Computed values

a-HfO2 (6.7 F/nm²), As atom (bonded to 3 H, and to Hf of the surface) of intact adsorbed AsH3, adsorbed at an areal density of 0.84/nm² | HSE06 ΔSCF on r2SCAN+rVV10 geometries (remark: its lab check passed, but had no case like this; one small patch, and a learned potential made the glass; the surface is metastable, as it has a lower form; its calibration, in a metal, may not carry over; a bond of the surface opens) | As 3d5/2 core-level binding energy (CLBE, from the surface's pre-adsorption vacuum level, aligned to one measured peak): 49.11 eV
amorphous 10:1:1 indium-gallium-zinc oxide, O atom (bonded to 3 In and 1 Ga; 2.80 Å from the defect) at an O vacancy (charge 0; the missing O was bonded to 3 In and 1 Ga; nearest metals Ga at 1.5 Å, In at 2.2 Å, In at 2.2 Å, In at 2.8 Å and In at 3.6 Å) | r2SCAN (remark: not checked against measurements; a learned potential made the glass; the structure isn't a minimum in HSE06; includes a lasting rearrangement of the glass; with the core hole its sign may differ) | initial-state O 1s core-level shift (CLS) from the mean O binding energy in the defect-free film: 0.26 eV | ΔEB(O 1s, initial state) with respect to the same site in the defect-free cell: 0.20 eV
isolated Nb adatom at the B-type step (triangular microfacet) on Pt(111) | PBEsol (remark: the adatom is metastable, as it's lower once it enters or rearranges the surface) | dNN(Pt) at the step foot: 2.50 Å | Bader charge at the step's foot: 1.41 e | absolute Hirshfeld spin magnetic moment at the base of the step: 0.00 Bohr magnetons
InAs (space group F-43m) doped with Sn to 1.1×10²¹ cm⁻³ (6.25% substitution of As), non-SOC calculation, ordered array of charge-neutral dopants, undoped r2SCAN+rVV10 cell parameters | TASK on r2SCAN geometries (remark: not checked against measurements) | εv − εF: 0.225 eV | E_CBM − EF: 0.738 eV